Calculated properties

1. monoclinic indium gallium zinc oxide (InGaZnO₄) in P2/m, Oᵢ-Hᵢ, ordered cations, spin moment of 1 μB in the 0 charge state and 0 μB in the -1 charge state: HSE06 (remark: one charge is never the lowest (negative U); such energies were too low in their lab check) vertical photoionisation energy for electron release from charge state -1 2.63 eV, vertical luminescence energy for valence-band hole capture, initial defect charge -1 0.39 eV
2. AlCl₂I adsorbate on the Al/Ni-terminated NiAl(110) facet: rev-vdW-DF2 (remark: this method missed its lab check; a pose with a barely broken bond is lower; some starts fell apart, so it may be short-lived) adsorption energy E_ads (negative = bound) -1.83 eV, reaction energy to form it from solid aluminum and gaseous HCl, HI and H₂ -4.73 eV
3. V_O in a-In-Ga-Zn-O (In:Ga:Zn = 4:1:1), model 5 (174 atoms/cell), Fermi level at EC, reservoir ½O₂: HSE06 (relaxed in HSE06) (remark: a learned potential made the glass; not checked against measurements; corrected for the glass's own relaxation) ΔEf of the most stable configuration among the sites, q = +2 1.65 eV
4. gas-phase protolysis MoO2Br2 + (CH3)2NNH2 → MoO2(CH3N(CH3)NH)Br + HBr: r2SCAN-D4//ωB97X-D3(BJ) (remark: the same calculation in ωB97M-V missed its lab check on activation energies; the saddle lies below the separated products) activation enthalpy at 298 K relative to the separated reactants on the singlet surface -1.6 kJ/mol
5. a single Zn adatom on bare TiN(111), ending in Ti: transition-state theory on r2SCAN+rVV10 with rev-vdW-DF2's prefactor (remark: this method missed its lab check on barriers; the program warned about an electronic state; the slab's magnetism may be an artefact; only a scale, as the barrier is under 3 kT) hop frequency per pathway in the easiest direction at 250 °C 1.5e+11 s⁻¹, hop frequency per pathway in the easiest direction at 400 °C 2.7e+11 s⁻¹
6. the aqueous cleavage of the Si-N bond of Si(NHSiH3)2F-NHSiH3 (a cluster model of silicon nitride) by OH⁻, 3 further explicit waters, etchant at 1 mol/L, associative path: r2SCAN-D4/SMD//B3LYP-D4 (remark: this method missed its lab check; the change with temperature is unreliable; ωB97M-V's Si-N barriers are far below those from measured etch rates) log10 of the Eyring rate constant per bond (s⁻¹) at 80 °C and 1 M etchant 4.3
7. Si(001) surface with a 2×1 surface unit cell and Cl termination, reaction SiH2(g) + Cl* → SiH2Cl* (insertion in a surface bond) at a surface Si atom, A = 2.36 nm² per surface cell: r2SCAN+rVV10 r(Si-Si), bond formed, in the product geometry 2.36 angstrom, r(Si-Cl), bond formed, in the product geometry 2.04 angstrom
8. gas-phase dissociative electron attachment e⁻ + CuH(hfac) → Cu(hfac) + H⁻, hfac: hexafluoroacetylacetonato: B2GP-PLYP-D3(BJ)//ωB97X-D3(BJ) (remark: not checked against measurements) thermochemical reaction threshold ΔE(0 K) 0.53 eV
9. regular Si-N bond near the interface of Si3N4 on the polar faces of GaN, 1.1 Å into the amorphous Si3N4 from interface 2, the N face, (000-1), of GaN against Si3N4, total charge 0, reaction: Si-N + H2O → Si-OH + H-N: RPBE (remark: one path at one site in one model; the bonds that change differ from those named; an end point may not be fully relaxed; may include a change elsewhere in the stack; more than one step, with one saddle converged; not checked against measurements) apparent reaction barrier measured from the isolated neutral site and gaseous H₂O 2.35 eV
10. glassy Ga₂O₃, O atom (bonded to 4 Ga; 3.69 Å from the defect) at interstitial H (charge -1; as H on metal; nearest metals Ga at 1.5 Å, Ga at 2.9 Å, Ga at 2.9 Å, Ga at 3.0 Å and Ga at 3.3 Å): r2SCAN (remark: such values missed their lab check; a learned potential made the glass; usually not the lowest form at this charge) C_Q(¹⁷O) -4.52 MHz, EFG tensor asymmetry 0.41
11. the reaction Si3H8* → SiH3SiHSiH3* + H* on Co/Si-terminated CoSi2(110): harmonic transition-state theory on rev-vdW-DF2 (remark: this method missed its lab check on barriers; an adsorbate has partly split; a lower path, on which other bonds change too, may exist; it probably has a faster way to split; only an estimate, as no saddle converged; a reactant or product has no intact minimum) 300 °C reverse rate constant per site at unit coverages, log10(k/s⁻¹) -5.6
12. w-aluminium nitride, point defect Ge_Al, charge +1, atom: N with 1 Ge at 1.87 Å and 3 Al at 1.92 to 1.94 Å, 1.9 Å from the defect: r2SCAN ΔSCF (remark: such values missed their lab check) N 1s XPS chemical shift relative to the defect-free host 1.22 eV, initial-state contribution to the N 1s core-level shift relative to the perfect crystal 1.40 eV, screening contribution to the N 1s binding-energy shift with respect to the pristine crystal -0.18 eV
13. bare Mo(110) surface, C atom (in CO; bonded to O, and to 3 Mo of the surface; one of 2 alike) of the adsorbed product of the step W(CO)5* → W(CO)4* + CO* (earlier: W(CO)6 dissociates at its bond to CO), surface coverage 0.89 nm⁻²: RPBE ΔSCF on r2SCAN+rVV10 geometries (remark: its lab check passed, but had no case like this; the product may have lower forms) C 1s core-level binding energy (CLBE, Fermi-level reference, aligned to one measured peak) 284.72 eV
14. amorphous oxide with a metal composition of In:Ga:Zn = 5:1:3, In atom (bonded to 5 O; 3.65 Å from the defect) at an O vacancy (charge 0; the missing O was bonded to 3 In and 1 Zn; nearest metals Zn at 1.6 Å, In at 2.0 Å, In at 2.2 Å, In at 2.4 Å and In at 3.6 Å): HSE06 on r2SCAN geometries (remark: such values missed their lab check, which had only other elements; a learned potential made the glass; it may ionize in a larger cell) ¹¹⁵In nuclear quadrupole coupling constant (C_Q) -370 MHz
15. cubic zirconium trialuminide (Al₃Zr) in Pm-3m, point defect V_Al: r2SCAN relaxation volume in a 216-site supercell -3.3 Å^3, shortest vacancy–Al distance 2.84 angstrom
16. interstitial B at the coincidence interface of Al-terminated θ-CuAl2(001) with O-terminated α-quartz SiO2(0001), one solute per 1.08 nm² of interface, lattice-matched at 3:5 surface cells with a 15° twist, mismatch strain of 3.5% and -0.4% taken up by SiO₂: PBEsol (remark: not checked against measurements; an idealized interface, with no sites tried inside the SiO2; the partner has distorted) interstitial segregation energy from bulk CuAl₂ at the lowest-energy segregation site (negative if exothermic) -0.74 eV
17. amorphous oxide with a metal composition of In:Ga:Zn = 2:1:1, Zn atom (bonded to 4 O; 2.45 Å from the defect) at an O vacancy (charge +2; the missing O was bonded to 3 In and 1 Zn; nearest metals In at 2.4 Å, Zn at 2.5 Å, In at 2.6 Å, In at 2.6 Å and In at 3.4 Å): LAK on r2SCAN geometries (remark: such values missed their lab check; a learned potential made the glass) ⁶⁷Zn NMR quadrupolar coupling parameter C_Q 21.3 MHz
18. hydroxylated α-cristobalite SiO₂(101) with 4.9 single silanols per nm², etch step (*O)3Si(OH) + HCl(g) + H2O(g) → (*O)3SiCl + H2O(g) + H2O(g) (HCl replacing OH, with H2O as the proton's relay), surface area of 1.63 nm² per cell: r2SCAN+rVV10 r(Si–Cl) for the newly formed bond, product 2.04 angstrom
19. aqueous cleavage of the Si-N bond of Si(NH2)-NH at a corner of the cage Si4(NH)6, whose other corners bear H (a cluster model of silicon nitride) by acid hydrolysis with H3O⁺, microsolvated by 3 extra waters, 1 mol/L etchant, direct reaction without forming an adduct, not the most favorable path found: ωB97M-V/SMD//B3LYP-D4 (remark: this method missed its lab check; ωB97M-V's Si-N barriers are far below those from measured etch rates) ΔG‡(25 °C, largest rise from reactants or any earlier minimum) 16.9 kJ/mol
20. single Fe atom on a freestanding hexagonal-phase SiO₂ bilayer, pristine, adsorbed state, 84-atom supercell of the sheet: HSE06+rVV10 on r2SCAN+rVV10 geometries ε_HOMO relative to E_vac on the atom's side -4.48 eV, absolute LUMO level on the vacuum scale, atom side -2.63 eV
21. Ruddlesden–Popper (RP) compound Sr₃Ti₂O₇, (001) film at -2% biaxial strain, space group Ccce, the ideal Ruddlesden-Popper cell's axes a ≤ b, single domain at 0 K and fixed strain: PBEsol (remark: the same calculation in r2SCAN+rVV10 missed its lab check) ⟨εs⟩ 62.6, out-of-plane static κ 36.0, static κ along the a axis 76.0, static relative permittivity along the b axis 76.0, static k value in the c direction 36.0
22. gaseous MnBr(CO)5, name: bromopentacarbonylmanganese: r2SCAN-D4//ωB97X-D3(BJ) (remark: not checked against measurements) electron affinity E(optimized neutral) − E(optimized anion) 1.89 eV, anion vertical detachment energy 2.49 eV
23. the aqueous cleavage of the Si-N bond of SiH3-NHSiH3 (a cluster model of hydrogen-rich nitride or polysilazane) by HF with H3O⁺, 3 further explicit waters, etchant at 1 mol/L, its parts already together, associative path: ωB97M-V/SMD//B3LYP-D4 (remark: this method missed its lab check; the change with temperature is unreliable; ωB97M-V's Si-N barriers are far below those from measured etch rates) ΔG‡(80 °C, largest rise from reactants or any earlier minimum) 33.2 kJ/mol, lg(k/s⁻¹) per bond from Eyring theory at 80 °C and c(preassociated etchant) = 1 mol/L 8.0
24. the reaction SiBrCl* → SiBr* + Cl* on Si-terminated TiSi(210) (axes b < c < a): RPBE//rev-vdW-DF2 (remark: not checked against measurements) ΔEr (each adsorbed species calculated separately) -0.07 eV
25. gas-phase electron-impact dissociative ionization PO₂(OH) + e⁻ → O⁺ + PO(OH) + 2e⁻: CCSD(T)//ωB97X-D3(BJ) (remark: not checked against measurements) thermochemical reaction threshold ΔE(0 K) 18.42 eV
26. gaseous benzaldehyde, C atom (bonded to H and 2 C; C-C 1.38 to 1.39 Å; one of 2 alike), isolated-molecule calculation: r2SCAN ΔSCF on r2SCAN+rVV10 geometries C 1s CEBE (vs. vacuum, calibrated to one measured line) 290.73 eV, C 1s chemical shift referenced to the carbon atom bonded to 4 H in the free CH₄ molecule -0.11 eV, initial-state part of BE(C 1s) − BE(1s of C bonded to 4 H in CH₄ gas) 1.24 eV, screening term in ΔEB(C 1s) relative to C bound to 4 H in CH₄(g) -1.35 eV
27. Hf(HBr)NBr adsorbate on the Hf/N-terminated HfN(100) facet: rev-vdW-DF2 (remark: the program warned about an electronic state) Hf–N bond length in the adsorbate 1.87 angstrom
28. the aqueous cleavage of the In-O bond of In(OH)2(H2O)-OIn(OH)2(H2O) (a cluster model of In2O3) by HF, 3 further explicit waters, etchant at 1 mol/L, a path on which the metal first binds the new group: ωB97M-V/C-PCM//B3LYP-D4 (remark: this method missed its lab check; the change with temperature is unreliable; the metal has fewer neighbors than in many solids, so may react far more easily than its film; the metal may hold too few waters; ωB97M-V's barriers on metals are below measured ones; forms with a further bridge, which can be much lower, were left out) log10 of the Eyring rate constant per bond (s⁻¹) at 80 °C and 1 M etchant 2.3
29. β-trisilicon tetranitride, Hᵢ-V_N, charge -1, spin 1/2, on the N site with 3 Si at a mean 1.74 Å, about C1 symmetry, nucleus: Si with 4 N at 1.73 to 1.74 Å, 3.08 Å from the atom with the most spin: HSE06 (remark: this charge is never the stable one; the isotropic part lacks core polarization) A_iso(²⁹Si) -48.8 MHz, b(²⁹Si) (A∥ = a + 2b) -2.94 MHz
30. 4H-carborundum, Oᵢ-V_Si, 4H polytype, charge +1, spin 1/2, on the hexagonal site of Si, about Cs symmetry, nucleus: O with 3 C at 1.65 to 1.66 Å, part of the defect, 2.6 Å from the atom with the most spin: PBEsol on HSE06 geometries (remark: a lower, rearranged state exists) ¹⁷O isotropic hyperfine coupling constant -123 MHz, uniaxial hyperfine constant b of the oxygen-17 nucleus (A∥ = a + 2b) -3.34 MHz, ¹⁷O CQ 13.8 MHz, spin-up minus spin-down electron count in the atom's Voronoi cell 0.046 electrons
31. pair of neutral V and Ba atoms in vacuum, lowest-energy state found, zero impact parameter, as a function of c.m. collision energy: scalar-relativistic ωB97M-V (remark: not checked against measurements) distance of closest approach at 1 eV 2.148 angstrom, distance of closest approach at 3 eV 1.944 angstrom, distance of closest approach at 10 eV 1.678 angstrom, distance of closest approach at 30 eV 1.416 angstrom, distance of closest approach at 100 eV 1.121 angstrom, distance of closest approach at 300 eV 0.868 angstrom
32. pristine Ru(0001), H2 adsorbed on a full inhibitor layer of butanal (bound by butanal → C4H7O* + ½ H2; 3.8 per nm²), A = 1.57 nm² per cell: r2SCAN+rVV10 (remark: includes a rearrangement of the surface; the adsorbed molecule has a nearly broken bond) adsorption-induced dipole moment per cell, positive if its positive end points away from the surface 0.00 e Å, work function change upon adsorption 0.00 eV, zero-point vibrational energy correction to E_ads 0.12 eV, molar entropy of adsorption (harmonic) at 250 °C and 1 bar -122 J/(mol K)